First-principles data

formula & space group & system & functional & remark & result \\
\hline
Hf2Ti2N3 & C2/m & - & r2SCAN meta-GGA & - & interband ε2 (3 eV) 13; interband ε2 (5 eV) 4.8 \\
Ta2NiSi & Amm2, #38 & - & r2SCAN meta-GGA & - & plasma frequency 3.87 eV; rms Fermi velocity 3.44 ×10⁵ m/s; resistivity times mean free path 12.6 ×10⁻¹⁶ Ω m²; lowest plasma frequency 3.35 eV; highest plasma frequency 4.34 eV; resistivity times mean free path along best axis 9.61 ×10⁻¹⁶ Ω m² \\
LaAuS2 & P21/m, #11 & - & r2SCAN+rVV10 shifted to the HSE06 gap & - & calculated onset above band gap 0.70 eV; onset of direct absorption at 10 per μm 3.09 eV; direct absorption at 589 nm 0.10 per μm; efficiency of an ideal solar cell 0.5 μm thick by direct absorption 10.4 % \\
Sr3B2N4 & Immm, #71 & - & HSE06 hybrid DFT & - & calculated band gap 2.50 eV \\
CaZn2Ga2 & I4/mmm, #139 & - & r2SCAN meta-GGA & - & absorption of a small sphere in water (400 to 700 nm) 15 μm²/μm³; absorption of a small sphere in water (700 to 1350 nm) 6.2 μm²/μm³ \\
BaYAgTe2Se & Cmcm, #63 & - & r2SCAN+rVV10 & - & electrons per atom (filled shells, Ag 4d) 9.8; band centre from the valence band top (filled shells, Ag 4d) -4.18 eV; electrons per atom (filled shells, Ba 5p) 6.0; band centre from the valence band top (filled shells, Ba 5p) -13.29 eV; electrons per atom (filled shells, Y 4d) 1.9; electrons per atom (filled shells, Te 5s) 1.8 \\
Fe2Pd8Au & Immm, #71 & - & r2SCAN meta-GGA & - & states at the Fermi level per eV per atom of its element (Fe 3d) 0.54; states at the Fermi level per eV per atom of its element (Pd 4d) 0.32; states at the Fermi level per eV per atom of its element (Au 5d) 0.17 \\
GaNb3(PO4)6 & R3 & - & HSE06 hybrid DFT & - & calculated least direct gap 4.63 eV; calculated band gap with spin-orbit coupling 4.58 eV \\
InPS4 & C2/m & - & r2SCAN+rVV10 & - & bulk modulus 27 GPa \\
Pt12CuSn3 & P4/mmm, #123 & - & r2SCAN meta-GGA & - & permittivity at 633 nm (ε1) -0.45; permittivity at 633 nm (ε2) 35 \\
Mg4Au3Sn & R-3m, #166 & - & r2SCAN meta-GGA & - & electrons per atom (filled shells, Au 5d) 9.8; band centre from the Fermi level (filled shells, Au 5d) -5.07 eV; electrons per atom (filled shells, Sn 5s) 1.8; band centre from the Fermi level (filled shells, Sn 5s) -7.64 eV; electrons per atom (filled shells, Sn 5p) 3.9; band centre from the Fermi level (filled shells, Sn 5p) -3.13 eV \\
C6H8Cl4N4Pt & C2/c, #15 & - & HSE06 hybrid DFT & - & calculated band gap 3.25 eV \\
GdY3V4O16 & C222, #21 & recoil-free γ-ray resonance absorption by gadolinium-155 & r2SCAN meta-GGA & - & isomer shift against a source in SmPd3 (Gd) 0.59 mm/s; quadrupole coupling (Gd) 2.95 mm/s; field gradient Vzz (Gd) 6.69 ×10²¹ V/m²; field gradient's asymmetry (Gd) 0.17 \\
Hf2CuZn3 & Pmm2, #25 & - & r2SCAN meta-GGA & metallic, and in good metals electrons carry most of the heat & bulk over shear modulus 1.85; longitudinal sound speed 4.53 km/s; transverse sound speed 2.54 km/s; mean sound speed 2.83 km/s; Debye temperature 333 K; minimum lattice thermal conductivity 0.84 W/(m K) \\
La2Au3Ga4Al & P-4m2, #115 & - & r2SCAN meta-GGA & - & states at Fermi level with spin-orbit coupling 0.36 per eV per atom \\
C18H34N4O10U & P-1, #2 & - & HSE06 hybrid DFT & - & calculated least direct gap 3.65 eV; calculated band gap with spin-orbit coupling 3.47 eV; calculated least direct gap with spin-orbit coupling 3.47 eV \\